Compound  Symmetry  Functional  Reflectance (450 nm) [%]  Reflectance (550 nm) [%]  Reflectance (633 nm) [%]  Reflectance (650 nm) [%]
CuPt3La2Si4  No. 115  r²SCAN  40  43  45  45